{"compound": "monoclinic MoAu₄", "space_group": "#12", "method": "WC", "mean density of states in a window of roughly ±0.4 eV centred on EF [states/eV per atom]": 0.835, "largest on-site spin moment [μ_B]": 1.226}
{"compound": "rhombohedral FeNbO₃", "space_group": "#167", "method": "DFT (PBEsol)", "mean atomic volume [Å³/atom]": 11.2}
{"compound": "tetragonal Pb₂ZrO₂Se₂", "space_group": "#139", "system": "+3% strain applied along the [110] axis", "method": "HSE06 hybrid DFT", "calculated Eg [eV]": 1.77}
{"compound": "tetragonal CdIn₈", "space_group": "#139", "system": "pressurized to 2 GPa", "method": "r2SCAN meta-GGA", "mean atomic volume [Å³/atom]": 24.8}
{"compound": "Cu2MgI4", "space_group": "Cmmm", "method": "r2SCAN meta-GGA", "remark": "without LO-TO splitting", "highest Γ-point phonon frequency [1/cm]": 241}
{"compound": "rhombohedral Rb₂KHg₃Bi₂", "space_group": "#166", "system": "cell parameters taken from Rb₂KAu₃Bi₂", "method": "DFT (PBEsol)", "mean density of states in a window of roughly ±0.2 eV centred on EF [states/eV per atom]": 0.750}
{"compound": "Cd3GeTe4", "space_group": "Pm-3m", "method": "r2SCAN meta-GGA", "mean atomic volume [Å³/atom]": 27.8}
{"compound": "hexagonal Hf₂CuCo₃", "space_group": "#194", "method": "PET-OMat-S (machine-learned potential)", "wavenumber of the lowest-lying optical phonon at the Brillouin zone centre (negative if imaginary) [1/cm]": 46.39}
{"compound": "Hf4TaN4", "space_group": "I4/m", "method": "PET-MAD-S 1.6 (machine-learned potential)", "stiffness matrix element C44 [GPa]": 115.4, "Poisson's ratio (Voigt–Reuss–Hill average)": 0.253, "longitudinal wave speed cL in a polycrystal [km s⁻¹]": 5.383, "isotropic aggregate VS [km s⁻¹]": 3.095, "Debye characteristic temperature from elastic data [K]": 440.8}
{"compound": "rhombohedral ScCr₂AlO₆", "space_group": "#146", "system": "+0.8% strain applied along the [0001] axis", "method": "DFT (PBEsol)", "average strain perpendicular to the loading direction [%]": -0.231}
{"compound": "monoclinic PbTi₃O₇", "space_group": "#11", "system": "-2% strain applied along the [100] axis", "method": "PET-MAD-S 1.6 (machine-learned potential)", "energy relative to the unstrained structure [meV/atom]": 2.610, "uniaxial stress σ (positive in tension) [GPa]": -3.460}
{"compound": "tetragonal La₂Sb", "space_group": "#139", "method": "SCAN", "mean density of states in a window of roughly ±0.2 eV centred on EF [states/eV per atom]": 1.234}
{"compound": "hexagonal Pt₂Al₃", "space_group": "#194", "method": "r2SCAN meta-GGA", "unit cell dimension a [Å]": 3.912, "lattice parameter c [Å]": 12.80, "volumetric mass density [g cm⁻³]": 9.222, "average nearest-neighbor distance ⟨dNN⟩ [Å]": 2.512, "shortest bond length from Al to its first coordination sphere [Å]": 2.475, "maximum first-shell Al–neighbour separation r_max [Å]": 2.751, "measured": "Pt2Al3 (phase not stated): density = 9.862 g/cm³ (phase stable below 1794 K, X-ray)"}
{"compound": "Pt3Zn4", "space_group": "R-3m", "method": "HSE06 hybrid DFT", "ΔHf [eV/atom]": -0.58}
{"compound": "trigonal Ti₆PdSn", "space_group": "#147", "method": "PET-OMat-S (machine-learned potential)", "isotropic aggregate VS [km s⁻¹]": 2.918, "Debye characteristic temperature from elastic data [K]": 377.2}
{"compound": "Cu2FeAlO4", "space_group": "P-3m1", "system": "+2% biaxial strain in the (10-10) plane", "method": "r2SCAN meta-GGA", "net magnetic moment μ [μB/atom]": 0.62}
{"compound": "tetragonal Hf₂Zr₂O", "space_group": "#123", "method": "HSE06 hybrid DFT", "remark": "doubtful: it includes the strain energy of another functional's geometry", "ΔHf [eV/atom]": -1.13}
{"compound": "hexagonal V₃HgN₂", "space_group": "#194", "method": "HSE06 hybrid DFT", "mean density of states in a window of roughly ±0.4 eV centred on EF [states/eV per atom]": 0.452}
{"compound": "tetragonal Ni₃Cd", "space_group": "#139", "system": "treated as non-magnetic", "method": "r2SCAN meta-GGA", "mean density of states in a window of roughly ±0.4 eV centred on EF [states/eV per atom]": 1.380}
{"compound": "orthorhombic La₄CoBi₂", "space_group": "#65", "method": "DFT (PBEsol)", "incompressibility [GPa]": 51}
{"compound": "orthorhombic YZn₃Al₂", "space_group": "#65", "method": "BEEF-vdW", "ΔHf [eV/atom]": -0.25}
{"compound": "tetragonal Y₂Co₄Si₃P", "space_group": "#99", "system": "ferromagnetic (101) planes stacked antiferromagnetically", "method": "SOGGA", "mean atomic volume [Å³/atom]": 13.8}
{"compound": "tetragonal CoPt₂Fe", "space_group": "#123", "method": "DFT (PBEsol)", "mean atomic volume [Å³/atom]": 13.2}
{"compound": "TiTaCr2C4", "space_group": "R-3m", "method": "PET-OMat-S (machine-learned potential)", "incompressibility [GPa]": 244}